First-principles data

reaction Si2* → 2 Si* on Ni/Si-terminated NiSi(111) / harmonic transition-state theory on r²SCAN+rVV10//rev-vdW-DF2 (remark: the same calculation in rev-vdW-DF2 missed its lab check on barriers; an adsorbate's atoms are at most weakly bonded to each other; the barrier may be far too high, as the path may not begin at the reactant's lowest pose) / log10(k_1/s⁻¹), forward step, T = 200 °C: 4.8 / log10(k_1/s⁻¹), forward step, T = 300 °C: 6.1 / log10(k_1/s⁻¹), forward step, T = 400 °C: 7.1
elementary step SiHCH3* → SiCH3* + H* over the silicon-terminated (021) facet of C49-phase TiSi2 (axis convention a < c < b) / harmonic transition-state theory on rev-vdW-DF2 (remark: this method missed its lab check on barriers) / log10(k_1/s⁻¹), forward step, T = 200 °C: 11.6 / log10(k_1/s⁻¹), forward step, T = 300 °C: 12.0 / log10(k_1/s⁻¹), forward step, T = 400 °C: 12.3 / common logarithm of the rate constant of the back reaction in s⁻¹ per site, at 300 °C and unit coverages: 7.7
the reaction cyclo[C(C(C)(CH3))CCC(CH)CHCH]* → cyclo[C(C(C)(CH3))CCC(C)CHCH]* + H* on Ru(0001) / harmonic transition-state theory on rev-vdW-DF2 (remark: this method missed its lab check on barriers) / log10(k_1/s⁻¹), forward step, T = 200 °C: 8.6 / log10(k_1/s⁻¹), forward step, T = 300 °C: 9.5 / log10(k_1/s⁻¹), forward step, T = 400 °C: 10.1 / common logarithm of the rate constant of the back reaction in s⁻¹ per site, at 300 °C and unit coverages: 8.0
Co–CH3N(CH3)CH2CHN(CH3)CH3 bond cleavage in adsorbed Co(CH3N(CH3)CH2CHN(CH3)CH3) on Co(0001), with both fragments staying adsorbed / harmonic transition-state theory on rev-vdW-DF2 (remark: this method missed its lab check on barriers) / log10(k_1/s⁻¹), forward step, T = 200 °C: 3.6 / log10(k_1/s⁻¹), forward step, T = 300 °C: 5.2 / log10(k_1/s⁻¹), forward step, T = 400 °C: 6.4 / common logarithm of the rate constant of the back reaction in s⁻¹ per site, at 300 °C and unit coverages: 6.5
SiHOC(CH3)(CHC(CH3)(O))* → SiH* + acac* on Cu(111), acac: acetylacetonate / harmonic transition-state theory on rev-vdW-DF2 (remark: this method missed its lab check on barriers) / log10(k_1/s⁻¹), forward step, T = 200 °C: 4.6 / log10(k_1/s⁻¹), forward step, T = 300 °C: 6.0 / log10(k_1/s⁻¹), forward step, T = 400 °C: 7.0 / common logarithm of the rate constant of the back reaction in s⁻¹ per site, at 300 °C and unit coverages: 10.4
SiCl2F2_ads → SiCl2F_ads + F_ads on silicon-terminated tetragonal WSi2(112) / harmonic transition-state theory on optB88-vdW//rev-vdW-DF2 (remark: the same calculation in rev-vdW-DF2 missed its lab check on barriers) / log10(k_1/s⁻¹), forward step, T = 200 °C: 1.2 / log10(k_1/s⁻¹), forward step, T = 300 °C: 3.2 / log10(k_1/s⁻¹), forward step, T = 400 °C: 4.5 / common logarithm of the rate constant of the back reaction in s⁻¹ per site, at 300 °C and unit coverages: -7.0 / log10 of the probability of reaction per surface impingement from the gas at 300 °C: -9.6
reaction acac* → CH3C(O)CHC(CH2)O* + H* on Si-terminated CoSi2(111), acac: acetylacetonate / harmonic transition-state theory on optB88-vdW//rev-vdW-DF2 (remark: the same calculation in rev-vdW-DF2 missed its lab check on barriers) / log10(k_1/s⁻¹), forward step, T = 200 °C: 6.4 / log10(k_1/s⁻¹), forward step, T = 300 °C: 7.3 / log10(k_1/s⁻¹), forward step, T = 400 °C: 8.0 / common logarithm of the rate constant of the back reaction in s⁻¹ per site, at 300 °C and unit coverages: 5.5
the reaction MoOCl4* + Si* → MoOCl3* + SiCl* on Si-terminated tetragonal MoSi2(112) precovered with 16.9 Si per nm², 1.24 nm² cell / harmonic transition-state theory on RPBE//rev-vdW-DF2 (remark: the surface itself rearranges; the layer rearranges into a lower form than its reference; the layer has a lower arrangement that the search missed; the barrier may be too high, as the path starts above the reactants' lowest state; the barrier may be too low, as DFT didn't follow the whole path; DFT didn't follow the whole path; may be too fast, as any rise to the separated fragments isn't counted) / log10 of the site-normalized forward rate constant in s⁻¹ at unit coverages, 200 °C: 0.5 / log10 of the site-normalized forward rate constant in s⁻¹ at unit coverages, 300 °C: 2.7 / log10 of the site-normalized forward rate constant in s⁻¹ at unit coverages, 400 °C: 4.2
the reaction Al(C2H5)3I* → Al(C2H5)2I* + C2H5* on Al/Sc-terminated Al3Sc(111) / harmonic transition-state theory on rev-vdW-DF2 (remark: this method missed its lab check on barriers; no saddle, as the path falls straight to the products) / log10(k_1/s⁻¹), forward step, T = 200 °C: 7.1 / log10(k_1/s⁻¹), forward step, T = 300 °C: 7.8 / log10(k_1/s⁻¹), forward step, T = 400 °C: 8.4
the reaction CH3OH* → CH3O* + H* on Mo/N-terminated β-Mo2N(001) / harmonic transition-state theory on r²SCAN+rVV10//rev-vdW-DF2 (remark: the same calculation in rev-vdW-DF2 missed its lab check on barriers) / log10(k_1/s⁻¹), forward step, T = 200 °C: 8.9 / log10(k_1/s⁻¹), forward step, T = 300 °C: 9.5 / log10(k_1/s⁻¹), forward step, T = 400 °C: 10.0 / common logarithm of the rate constant of the back reaction in s⁻¹ per site, at 300 °C and unit coverages: 1.5 / log10 of the probability of reaction per surface impingement from the gas at 300 °C: 0.0
bimolecular surface reaction of RhCl(CO)2 and AlH2 adsorbates to Rh(CO)2 and AlH2Cl adsorbates on the (111) face of rhodium / harmonic transition-state theory on RPBE//rev-vdW-DF2 (remark: a bond is so stretched that an adsorbate may be little more than its pieces; the barrier may be far too high, as the path may not begin at the reactant's lowest pose; only an estimate, as no saddle converged; further bonds break past the saddle) / log10 of the site-normalized forward rate constant in s⁻¹ at unit coverages, 200 °C: 6.4 / log10 of the site-normalized forward rate constant in s⁻¹ at unit coverages, 300 °C: 7.5 / log10 of the site-normalized forward rate constant in s⁻¹ at unit coverages, 400 °C: 8.2 / common logarithm of the rate constant of the back reaction in s⁻¹ per site, at 300 °C and unit coverages: -1.6
the reaction N2H4* + Cl* → NH2NH* + HCl* on W(110) / harmonic transition-state theory on rev-vdW-DF2 (remark: this method missed its lab check on barriers) / log10 of the site-normalized forward rate constant in s⁻¹ at unit coverages, 200 °C: -1.5 / log10 of the site-normalized forward rate constant in s⁻¹ at unit coverages, 300 °C: 1.1 / log10 of the site-normalized forward rate constant in s⁻¹ at unit coverages, 400 °C: 2.9 / common logarithm of the rate constant of the back reaction in s⁻¹ per site, at 300 °C and unit coverages: 8.0
surface reaction CH2C(CH)NC(CH3)NC(CH2)CH2(a) → CH2C(CH2)NC(CH3)NCCH2(a) + CH(a) over Ni-terminated Ni2Si(100) (δ phase, axes b < a < c) / harmonic transition-state theory on optB88-vdW//rev-vdW-DF2 (remark: the same calculation in rev-vdW-DF2 missed its lab check on barriers) / log10(k_1/s⁻¹), forward step, T = 200 °C: -1.2 / log10(k_1/s⁻¹), forward step, T = 300 °C: 1.4 / log10(k_1/s⁻¹), forward step, T = 400 °C: 3.2 / common logarithm of the rate constant of the back reaction in s⁻¹ per site, at 300 °C and unit coverages: 7.4
surface reaction O2(ad) → 2 O(ad) on Ir(111) with coadsorbed acetylacetonate (acac) at 3.1 nm⁻², 1.61 nm² cell, acac: acetylacetonate / harmonic transition-state theory on optB88-vdW//rev-vdW-DF2 (remark: the same calculation in rev-vdW-DF2 missed its lab check on clean surfaces' barriers; the layer rearranges into a lower form than its reference; an adsorbed state may be short-lived; the layer has a lower arrangement that the search missed; the barrier may be far too high, as the path may not begin at the reactant's lowest pose; counts from the reactant's rearranged layer; the top may be too high, as its layer is in a higher form than the reactant's; the search may have missed a lower arrangement of the layer) / log10(k_1/s⁻¹), forward step, T = 200 °C: 10.4 / log10(k_1/s⁻¹), forward step, T = 300 °C: 10.9 / log10(k_1/s⁻¹), forward step, T = 400 °C: 11.2
surface reaction AlF_ad → Al_ad + F_ad on the Al termination of Al3Ta(110) / harmonic transition-state theory on r²SCAN+rVV10//rev-vdW-DF2 (remark: the same calculation in rev-vdW-DF2 missed its lab check on barriers) / log10(k_1/s⁻¹), forward step, T = 200 °C: 10.4 / log10(k_1/s⁻¹), forward step, T = 300 °C: 10.7 / log10(k_1/s⁻¹), forward step, T = 400 °C: 10.9 / common logarithm of the rate constant of the back reaction in s⁻¹ per site, at 300 °C and unit coverages: 9.5 / log10 of the probability of reaction per surface impingement from the gas at 300 °C: 0.0
hydrogen transfer from adsorbed SiH2Cl2 to the Si-terminated HfSi(210) surface (b < c < a setting) to form adsorbed SiHCl2 / harmonic transition-state theory on rev-vdW-DF2 (remark: this method missed its lab check on barriers; it probably has a faster way to split) / log10(k_1/s⁻¹), forward step, T = 200 °C: 11.5 / log10(k_1/s⁻¹), forward step, T = 300 °C: 11.8 / log10(k_1/s⁻¹), forward step, T = 400 °C: 12.0 / common logarithm of the rate constant of the back reaction in s⁻¹ per site, at 300 °C and unit coverages: 9.8 / log10 of the probability of reaction per surface impingement from the gas at 300 °C: 0.0